Calculated properties

crystal, symmetry, case, method, remark, result
CrRh2Sn, I4/mmm, +2% uniaxial strain along [110], hybrid DFT (HSE06), -, theoretical band gap 0.00 eV
BeZnI2Br2, "C2, #5", -, LAK, doubtful: it includes the strain energy of another functional's geometry, energy of formation -1.04 eV/atom
Au2N2C2SO, "Pm, #6", under biaxial strain of +2% in the (001) plane, HSE06+D3, -, longest distance from S to its first shell of neighbours 1.555 Å
CdInAsS, R3m, -1.5% uniaxial strain along [0001], DFT (r2SCAN), -, volume 26.9 Å³/atom
VMo4, R-3m, -, PET-OMat-S (machine-learned potential), -, volume 15.3 Å³/atom
Ti2WNi, "Fm-3m, #225", "ε = +1.5% along [001], all other strain components zero", MACE-MPA-0 (machine-learned potential), -, lowest optical phonon at the zone centre (negative if imaginary) 170.1 cm⁻¹
ordered Ba0.5Sr0.5Ag2GeSi, "Amm2, #38", under biaxial strain of +4.5% in the (001) plane, DFT-PBEsol, -, lowest optical phonon at the zone centre (negative if imaginary) 36.60 cm⁻¹
In2BNP2, "Cm, #8", -, hybrid DFT (HSE06), -, volume 16.9 Å³/atom
WMo2, "P-1, #2", -, optB88-vdW, -, density of states within about 0.2 eV of the Fermi level 0.598 states/eV per atom
AuAg2Zn, "I-4m2, #119", lattice fixed to that of AuCu2Zn, DFT-PBEsol, -, phonon-limited resistivity at 300 K 2.9 μΩ cm
ScSi, "Cmcm, #63", lattice fixed to that of YSi, OFR2, -, density of states within about 0.2 eV of the Fermi level 0.593 states/eV per atom; mean Fermi velocity 3.839 10⁵ m/s
VHfMoC3, "P-3m1, #164", -, r²SCAN+SOC, -, density of states within about 0.4 eV of the Fermi level 0.418 states/eV per atom
ZrScRh10, "C2/m, #12", "ε = -2.25% along [100], all other strain components zero", HISS, -, "density of states within about 0.4 eV of the Fermi level 0.639 states/eV per atom; energy relative to the unstrained cell 8.435 meV/atom; uniaxial stress, positive in tension -8.727 GPa"
TaAl2, "Cmcm, #63", -, LAK, -, density of states within about 0.2 eV of the Fermi level 0.285 states/eV per atom
AgInCl3Br, "P1, #1", -, DFT-PBEsol, doubtful, hole mass (harmonic mean over directions) 1.635 m_e
Sc2S2Se, "Immm, #71", -, DFT (LDA), -, energy of formation -1.98 eV/atom